Simulation summary

| compound | symmetry | system | theory | remark | result |
|---|---|---|---|---|---|
| C40 NbSi2(0001) with a flat, clean surface | - | primitive surface cell | PBEsol + Boltzmann transport | the same calculation in r2SCAN missed its lab check on pure metals | drift-momentum loss fraction 1 − p on electron scattering (specular = 0) 0.144; resistivity increase due to surface scattering times film thickness, per surface, for thick films, averaged over the direction of current flow 4.36 μΩ cm nm; per-surface coefficient of the 1/thickness term in thick-film resistivity along the less resistive of two perpendicular surface axes 3.59 μΩ cm nm; single-surface Δρ × thickness of a thick film, current along the less conductive of two orthogonal surface axes 5.13 μΩ cm nm; unrelaxed 1 − p, with p the Fuchs specularity parameter (0 for specular reflection) 0.157; thickness-normalized surface resistivity contribution, Δρ·t per surface, thick film, hypothetical perfectly diffuse surface 30.28 μΩ cm nm |
| the reaction W(s) + WCl6(g) → 2 WCl3(s) | - | - | RPBE//rev-vdW-DF2 | this method missed its lab check, putting depositions too far uphill | reaction energy from total electronic energies 0.65 eV; ΔG at 200 °C with each gas at 1 bar 1.61 eV; ΔG at 300 °C with each gas at 1 bar 1.80 eV; ΔG at 400 °C with each gas at 1 bar 1.98 eV |
| hydroxylated α-Al2O3(0001), with 15.3 bridging OH per nm² | - | reaction OH* + CF3COOH → O2CCF3* + H2O (surface group's replacement), 1.37 nm² cell | RPBE//r2SCAN+rVV10 | not checked against measurements | E_rxn (separated products vs. separated reactants) 0.29 eV |
| SiO₂ (amorphous, OH surface density 4.1/nm²) | - | etch step (*O)SiF3 + PF3(g) → *OPF2 + SiF4(g) (PF3 breaking the last Si-O back bond; once the site has reacted with 2 HF), at the Si that starts bonded to F at 1.56, F at 1.57, F at 1.57 and O at 1.60 Å, whose 1.60 Å bond breaks, 1.45 nm² cell | r2SCAN+rVV10 | one patch of a glass that a learned potential made; one site of one small amorphous model; the surface is metastable, as it has a lower form | Si-F distance at the transition state (a bond that the reaction forms) 1.67 Å; O-P distance at the transition state (a bond that the reaction forms) 2.15 Å; scissile F–P bond length in the transition structure 2.42 Å; scissile Si–O bond length in the transition structure 1.72 Å |
| an isolated pair of neutral Ge and Os atoms | - | lowest electronic state found | scalar-relativistic r2SCAN | - | energy of the HOMO with the atoms 1.4 Å apart -4.82 eV; energy of the HOMO with the atoms 1.5 Å apart -4.89 eV; energy of the HOMO with the atoms 1.6 Å apart -4.67 eV; energy of the HOMO with the atoms 1.8 Å apart -4.82 eV; energy of the HOMO with the atoms 2 Å apart -4.76 eV |
| Cd2 La1 Pd1 | Cmcm | r2SCAN structure, axes a < c < b | PBEsol | - | resistivity–mean free path product for transport along a, constant-λ approximation 14.3 ×10⁻¹⁶ Ω m²; product of bulk resistivity and electron mean free path for current along b, with constant mean free path 36.9 ×10⁻¹⁶ Ω m²; ρ₀λ product along c (constant mean free path approximation) 23.5 ×10⁻¹⁶ Ω m²; resistivity times electron mean free path (same λ for all states, from the directional mean of the conductivity) 21.5 ×10⁻¹⁶ Ω m² |
| gaseous dimethyl disulfide (Me2S2) | - | C atom (bonded to 3 H and S; one of 2 alike), isolated molecule | RPBE ΔSCF on r2SCAN+rVV10 geometries | - | vacuum-referenced C 1s core-level binding energy calibrated against one experimental peak 291.00 eV; carbon 1s core-electron binding energy shift (ΔCEBE) from C bonded to 4 H in gaseous CH₄ 0.16 eV |
| gas-phase dissociative electron attachment e⁻ + ReO3Me → ReO2Me⁻ + O | - | - | B2GP-PLYP-D3(BJ)//ωB97X-D3(BJ) | not checked against measurements | thermochemical reaction threshold ΔE(0 K) 4.78 eV |
| H₂O* -> OH* + H* on RhSi(011) with the MnP structure, Si-terminated, in the b < a < c setting | - | - | optB88-vdW//rev-vdW-DF2 | not checked against measurements | ΔE_rxn (species adsorbed separately) -0.98 eV |
| amorphous GaZnO_x (Ga/Zn = 1/2) | - | Zn atom (bonded to 5 O; 2.64 Å from the defect) at interstitial H (charge +1; as a hydroxyl; nearest metals Ga at 2.4 Å, Zn at 2.5 Å, Zn at 2.6 Å, Ga at 2.8 Å and Zn at 3.1 Å) | r2SCAN | such values missed their lab check; a learned potential made the glass | ⁶⁷Zn C_Q 34.9 MHz; quadrupolar asymmetry 0.38 |
| single Cu adatom on the Ta(110) surface alloy with 25 at.% Co in the outermost layer | - | - | transition-state theory on RPBE with PBEsol's prefactor | not checked against measurements; the slab's magnetism may be an artefact; the added element's arrangement is assumed | rate constant k_hop(25 °C) per path, easiest direction 22000 s⁻¹; rate constant k_hop(100 °C) per path, easiest direction 920000 s⁻¹; rate constant k_hop(250 °C) per path, easiest direction 6.3e+07 s⁻¹; rate constant k_hop(400 °C) per path, easiest direction 6.6e+08 s⁻¹ |
| Hg3 Sr1 | P6₃/mmc | r2SCAN structure | PBEsol + Boltzmann transport with a constant mean free path | not checked against measurements | transverse orbital magnetoresistance ratio averaged over three axes for field times mean free path of 100 T nm 5.2 %; transverse orbital magnetoresistance ratio averaged over three axes for field times mean free path of 1000 T nm 87 %; longitudinal orbital MR (three-axis average, field × mean free path = 100 T nm) 2.9 %; longitudinal orbital MR (three-axis average, field × mean free path = 1000 T nm) 39 % |
| zinc-blende GeSi | F-43m | N on Ge's site, ordered model, neutral, 1 unpaired electron, N relaxed off the site, 1e20 defects/cm³ | HSE06 (partly with r2SCAN force constants) + T-matrix and Boltzmann transport | the same calculation in r2SCAN missed its lab check; leaves out scattering by the defect's spin or reorientation; from a small supercell, whose images affect the defect strongly; the real, disordered material conducts heat much less well | mean defect-induced phonon scattering rate at 0.5 THz 0.030 ns⁻¹; mean defect-induced phonon scattering rate at 1 THz 0.51 ns⁻¹; mean defect-induced phonon scattering rate at 1.5 THz 3.2 ns⁻¹; mean defect-induced phonon scattering rate at 2 THz 17 ns⁻¹; mean defect-induced phonon scattering rate at 3 THz 64 ns⁻¹; mean defect-induced phonon scattering rate at 4 THz 110 ns⁻¹ |
| interstitial H in amorphous Ga-Zn oxide (Ga:Zn = 2:1) | - | 168-atom sample no. 3, Fermi level at the conduction band minimum, against ½H2 | HSE06 | a learned potential made the glass; not checked against measurements | E_f at the most stable site (q = +1) -0.50 eV; minimum formation energy across sites in the -1 charge state, excluding non-hydride configurations at -1 0.29 eV |
| m-zirconium dioxide | - | bismuth atom occupying a zirconium lattice site (BiZr) | r2SCAN with HSE06 band edges | a further charge may be stable; this method missed its lab check | most positive thermodynamically stable charge state 1 e; lowest value of q among the stable charge states -1 e |
| wurtzite-type AlN with In substituting 16.7% of the cations in c-axis-oriented columns | - | stress-free, Al40In8N48 cell, uniform polarization reversal through the layered hexagonal structure | LDA | the same calculation in r2SCAN+rVV10 missed its lab check; real films switch at far lower fields | homogeneous-switching coercive field from the path's steepest slope, forward 35.2 MV/cm; intrinsic coercive field for backward switching, from the steepest slope of the energy path 35.3 MV/cm |
| SiH₃(NiPr₂) on mono-Cl-terminated Si(100)-(2×1), both dimer atoms carrying one Cl each | - | coverage 0.85 per nm², intact | r2SCAN+rVV10 | - | surface distortion energy 0.00 eV; deformation energy of the adsorbate 0.00 eV; adsorbate-surface interaction energy E_int at the adsorbed geometry -0.42 eV; non-local van der Waals contribution to the adsorption energy -0.32 eV |
| bond scission in a free Ge(SH)₂ molecule to form Ge(SH) and SH | - | - | r2SCAN-D4//ωB97X-D3(BJ) | not checked against measurements | bond strength (BDE, 0 K) 3.25 eV |
| gas-phase ion-pair formation e⁻ + SnH2(NMe2)2 → SnH(NMe2)2⁺ + H⁻ + e⁻ | - | - | r2SCAN-D4//ωB97X-D3(BJ) | not checked against measurements | thermochemical reaction threshold ΔE(0 K) 8.49 eV |
| gas-phase reaction BiCl3 + H2O → BiCl2(OH) + HCl | - | - | transition-state theory on ωB97M-V//PBE0-D3(BJ) | not checked against measurements; the saddle lies below the separated products; the barrier from the reactants' complex may be much higher | log10 of the pseudo-first-order rate constant in s⁻¹ at 100 Pa of co-reactant and 200 °C -1.4; log10 of the pseudo-first-order rate constant in s⁻¹ at 100 Pa of co-reactant and 300 °C -0.6; log10 of the pseudo-first-order rate constant in s⁻¹ at 100 Pa of co-reactant and 400 °C -0.1 |
| an isolated pair of neutral P and W atoms | - | lowest electronic state found, relative to the separate atoms | scalar-relativistic PBE0 | not checked against measurements; lacks spin-orbit coupling, which matters here | interaction potential at an internuclear distance of 0.9 Å 192.9 eV; interaction potential at an internuclear distance of 1 Å 121.0 eV; interaction potential at an internuclear distance of 1.1 Å 76.65 eV; interaction potential at an internuclear distance of 1.2 Å 48.92 eV; interaction potential at an internuclear distance of 1.3 Å 30.52 eV; interaction potential at an internuclear distance of 1.4 Å 18.33 eV |
| In-Ga-Zn oxide (amorphous, 1:3:6 metal atomic ratio) | - | H atom (neighbours Ga at 1.55 Å (which has 3 O); nearest O at 2.50 and 2.67 Å) at an O vacancy holding one H (charge +1; as H on metal; the missing O was bonded to 2 Ga and 1 Zn; nearest metals Ga at 1.8 Å, Zn at 2.3 Å, Ga at 2.3 Å, Zn at 3.1 Å and Ga at 3.1 Å) | r2SCAN | such values missed their lab check, which had only other elements; a learned potential made the glass | nuclear quadrupole coupling constant C_Q of ²H 0.088 MHz; quadrupolar asymmetry 0.03 |
| bond scission in a free GaCl₃(C₂H₄) molecule to form GaCl₃ and C₂H₄ | - | - | ωB97M-V//ωB97X-D3(BJ) | not checked against measurements | bond strength (BDE, 0 K) 0.46 eV |
| reaction Si2* → 2 Si* on Si-terminated NiSi2(111) | - | - | harmonic transition-state theory on optB88-vdW//rev-vdW-DF2 | the same calculation in rev-vdW-DF2 missed its lab check on barriers | log10 of the reverse rate constant in s⁻¹ at 300 °C, per site at unit coverages 4.5 |